{"formula": "Ca4 Ge1 Si1", "sg": "P4/mmm, #123", "case": "As_{Ge} center, 1 in 4", "xc": "DFT (PBEsol)", "remark": "doubtful: the moment doesn't fit the electron count, so bands are partly filled on this k-mesh", "net magnetic moment of the simulation cell (spin only) [μ_B]": 0.778, "largest atomic spin magnetic moment [μ_B]": 0.007}
{"formula": "galena (lead(II) sulfide)", "sg": "Fm-3m, #225", "case": "Vac_{S}^{0} center, 32-atom cell", "xc": "DFT (r2SCAN)", "net magnetic moment of the simulation cell (spin only) [μ_B]": 0.000, "largest atomic spin magnetic moment [μ_B]": 0.000}
{"formula": "Pb1 Se2 Sn1", "sg": "R-3m, #166", "case": "In_{Pb} center, 1 in 7", "xc": "HSE03", "remark": "doubtful", "net magnetic moment of the simulation cell (spin only) [μ_B]": 0.008, "largest atomic spin magnetic moment [μ_B]": 0.000}
{"formula": "Hf2 O8 Ti1 Zr1", "sg": "I-4, #82", "case": "Vac_{Ti}^{0} center, 48-atom cell", "xc": "PW91", "net magnetic moment of the simulation cell (spin only) [μ_B]": 4, "largest atomic spin magnetic moment [μ_B]": 0.754}
{"formula": "Al1 In1 O6 Sc2", "sg": "R3, #146", "case": "Er_{Sc} center (site 2 of 2), 1 in 8", "xc": "DFT (PBEsol)", "net magnetic moment of the simulation cell (spin only) [μ_B]": 3, "largest atomic spin magnetic moment [μ_B]": 2.861}
{"formula": "Cl1 Cs1 H1 K1", "sg": "P4mm, #99", "case": "Vac_{H}^{0} center, 32-atom cell", "xc": "DFT (r2SCAN)", "net magnetic moment of the simulation cell (spin only) [μ_B]": 0.995, "largest atomic spin magnetic moment [μ_B]": 0.018}
{"formula": "Ge1 S1 Se1", "case": "Vac_{S}^{0} center in a sheet, 36-atom cell", "xc": "PBE+D3(BJ)", "net magnetic moment of the simulation cell (spin only) [μ_B]": 0.000, "largest atomic spin magnetic moment [μ_B]": 0.000}
{"formula": "Hf3SSe5", "sg": "P3m1", "case": "neutral S vacancy, 36-atom cell", "xc": "DFT (PBE)", "remark": "doubtful: the moment doesn't fit the electron count, so bands are partly filled on this k-mesh", "net magnetic moment of the simulation cell (spin only) [μ_B]": 1.738, "largest atomic spin magnetic moment [μ_B]": 0.398}
{"formula": "Ba2 S3", "sg": "I41md, #109", "case": "Y_{Ba} center (5-fold site), 25% Y", "xc": "DFT (PBE)", "remark": "doubtful", "net magnetic moment of the simulation cell (spin only) [μ_B]": 0.500, "largest atomic spin magnetic moment [μ_B]": 0.149}
{"formula": "Mo1 S3 Se3 W2", "case": "P_{Se} center (site 3 of 3) in a sheet, 11.1% P", "xc": "DFT (PBEsol)", "remark": "doubtful: the moment doesn't fit the electron count, so bands are partly filled on this k-mesh", "net magnetic moment of the simulation cell (spin only) [μ_B]": 0.556, "largest atomic spin magnetic moment [μ_B]": 0.091}
{"formula": "Ca3 F8 Pb1", "sg": "P4/mmm, #123", "case": "Au_{Pb} center, 1 in 4", "xc": "PBE+D3(BJ)", "net magnetic moment of the simulation cell (spin only) [μ_B]": 1, "largest atomic spin magnetic moment [μ_B]": 0.606}
{"formula": "F2 I1 Na1 O2", "sg": "Cmcm, #63", "case": "Pb_{Na} center, 1 in 4", "xc": "DFT (LDA)", "remark": "doubtful", "net magnetic moment of the simulation cell (spin only) [μ_B]": 0.333, "largest atomic spin magnetic moment [μ_B]": 0.107}
{"formula": "TlI", "sg": "I4/mmm", "case": "neutral Tl interstitial, under +1% of biaxial strain in the (001) plane, 32-atom cell", "xc": "DFT (PBE)", "remark": "doubtful", "net magnetic moment of the simulation cell (spin only) [μ_B]": 0.200, "largest atomic spin magnetic moment [μ_B]": 0.025}
{"formula": "As1 Br1 Cs1 Lu1", "sg": "P-6m2, #187", "case": "Vac_{Br}^{0} center, 32-atom cell", "xc": "BLYP", "remark": "doubtful: the moment doesn't fit the electron count, so bands are partly filled on this k-mesh", "net magnetic moment of the simulation cell (spin only) [μ_B]": 0.556, "largest atomic spin magnetic moment [μ_B]": 0.077}
{"formula": "hafnium titanate", "sg": "C2/m, #12", "case": "Vac_{Hf}^{0} center, 36-atom cell", "xc": "DFT (PBE)", "remark": "doubtful", "net magnetic moment of the simulation cell (spin only) [μ_B]": 2}
{"formula": "Al4 As3 Ga4 P5", "sg": "P1, #1", "case": "Vac_{Ga}^{0} center (site 1 of 4), 32-atom cell", "xc": "r2SCAN+D3(BJ)", "remark": "doubtful", "net magnetic moment of the simulation cell (spin only) [μ_B]": 1.071}